[PBEsol] MgCu2 (space group P6_3/mmc), (10-10) face, 4.3 Å thin film (remark: doubtful): electronic density of states near the Fermi level (within about 0.2 eV) = 0.391 states/eV per atom
[HSE06] TiNbMoAl (space group P4mm): electronic density of states near the Fermi level (within about 0.2 eV) = 0.323 states/eV per atom, avg. Fermi velocity v_F = 3.312 10⁵ m/s
[PBEsol] TiTa5 (space group P2_1/m), (010) face, 9.2 Å thin film: electronic density of states near the Fermi level (within about 0.2 eV) = 1.455 states/eV per atom
[r2SCAN] YbAu2Si2, (100) film, about 11 Å thick: electronic density of states near the Fermi level (within about 0.2 eV) = 0.375 states/eV per atom